Hf1 N4 Ta1 V2 (P3m1, No. 156), cell parameters taken from HfTi2TaN4 by SCAN => D(E) averaged from about 0.4 eV below to about 0.4 eV above E_F 0.469 states/eV per atom
Fe2 Ni1 (Fmmm, No. 69) by DFT (PBE) => D(E) averaged from about 0.4 eV below to about 0.4 eV above E_F 0.866 states/eV per atom, spin polarization near the Fermi level -27.96 %, largest on-site spin moment 2.524 μ_B
As1 Au6 O8 Sb1 (P23, No. 195) by DFT-LDA => D(E) averaged from about 0.4 eV below to about 0.4 eV above E_F 0.456 states/eV per atom
Ge3 Mo2 Si1 (Pm, No. 6), under an applied pressure of 5 GPa by DFT (PBE) => D(E) averaged from about 0.4 eV below to about 0.4 eV above E_F 0.134 states/eV per atom
P2 Zr1 (Pnma, No. 62), -0.5% strain applied along the [010] axis by DFT-LDA (remark: doubtful: the average over energy may be far from the value at the Fermi level itself, and can even change the other way) => D(E) averaged from about 0.4 eV below to about 0.4 eV above E_F 0.179 states/eV per atom
FeNiB2 (I-4m2) by MS2 => D(E) averaged from about 0.4 eV below to about 0.4 eV above E_F 0.333 states/eV per atom, spin polarization near the Fermi level 8.58 %, largest on-site spin moment 1.148 μ_B
Co1 Ir1 Ru2 (P3m1, No. 156), +1% (0001) biaxial strain by DFT (PBE) => D(E) averaged from about 0.4 eV below to about 0.4 eV above E_F 1.047 states/eV per atom, spin polarization near the Fermi level -7.99 %, largest on-site spin moment 1.795 μ_B, strain energy per atom 4.887 meV per atom, mean in-plane stress σ_∥ (positive = tensile) 5.728 GPa
C3 Mo2 Si1 Zr2 (P63mc, No. 186), -0.75% strain applied along the [1-100] axis by r2SCAN meta-GGA => D(E) averaged from about 0.4 eV below to about 0.4 eV above E_F 0.361 states/eV per atom, strain energy per atom 0.690 meV per atom, stress along the uniaxial loading direction (positive for tension) -2.340 GPa
HfZr2Ti3N6 (Cm), -3% biaxial strain in the (001) plane by optB88-vdW => D(E) averaged from about 0.4 eV below to about 0.4 eV above E_F 0.351 states/eV per atom
B4 Y1 (P4/mbm, No. 127) by LAK => D(E) averaged from about 0.4 eV below to about 0.4 eV above E_F 0.103 states/eV per atom
B1 In1 P2 (R3, No. 146) by r2SCAN+D3(BJ) => D(E) averaged from about 0.4 eV below to about 0.4 eV above E_F 0.139 states/eV per atom
Rh1 Ru5 (Pmm2, No. 25), +2% (001) biaxial strain by DFT (PBEsol) => D(E) averaged from about 0.4 eV below to about 0.4 eV above E_F 0.977 states/eV per atom
Li3Co4O4F3 (I4/mmm), -2% biaxial strain in the (001) plane by DFT (PBE) (remark: doubtful) => D(E) averaged from about 0.4 eV below to about 0.4 eV above E_F 0.784 states/eV per atom, spin polarization near the Fermi level -77.85 %
Co1 Ga4 Th1 (Cmcm, No. 63), -3% strain applied along the [001] axis by DFT (PBEsol) (remark: doubtful: the k-mesh, or the interpolation on it, may be too coarse) => D(E) averaged from about 0.4 eV below to about 0.4 eV above E_F 0.417 states/eV per atom
Co1 P1 Re1 (Pnma, No. 62) by DFT (PBEsol) => D(E) averaged from about 0.4 eV below to about 0.4 eV above E_F 0.814 states/eV per atom
Rh3 Te8 (R-3, No. 148), -2.25% strain applied along the [1-100] axis by PW91 => D(E) averaged from about 0.4 eV below to about 0.4 eV above E_F 0.330 states/eV per atom, strain energy per atom 3.970 meV per atom, stress along the uniaxial loading direction (positive for tension) -2.241 GPa
C1 N1 Zr2 (P4/mmm, No. 123), sheared by +2.4% between the [110] and [001] axes by r2SCAN meta-GGA => D(E) averaged from about 0.4 eV below to about 0.4 eV above E_F 0.248 states/eV per atom, strain energy per atom 3.801 meV per atom, σ_shear 3.972 GPa
Ba3 Nb1 O9 Ti2 (Cmmm, No. 65) by DFT (PBEsol) (remark: doubtful) => D(E) averaged from about 0.4 eV below to about 0.4 eV above E_F 0.186 states/eV per atom
Co1 Ru1 Sn2 (P6/mmm, No. 191) by DFT (PBE) => D(E) averaged from about 0.4 eV below to about 0.4 eV above E_F 0.858 states/eV per atom, spin polarization near the Fermi level -18.91 %, largest on-site spin moment 0.794 μ_B
Al4 Cu1 Ru1 (P21/m, No. 11), -1.5% strain applied along the [001] axis by r2SCAN meta-GGA => D(E) averaged from about 0.4 eV below to about 0.4 eV above E_F 0.385 states/eV per atom
antiperovskite Co3ZnN, AFM, alternating (111) planes by DFT (PBE) => D(E) averaged from about 0.4 eV below to about 0.4 eV above E_F 1.149 states/eV per atom, largest on-site spin moment 0.413 μ_B, energy relative to the ferromagnetically initialized state 33.04 meV per Co atom
WReS3Se (Cm) by DFT-LDA => D(E) averaged from about 0.4 eV below to about 0.4 eV above E_F 0.394 states/eV per atom
SnGeSb4Te8 (C2/m) by DFT-LDA => D(E) averaged from about 0.4 eV below to about 0.4 eV above E_F 0.432 states/eV per atom
Pu2C3-type La2C3, +1.6% (001) biaxial strain by r2SCAN meta-GGA => D(E) averaged from about 0.4 eV below to about 0.4 eV above E_F 0.619 states/eV per atom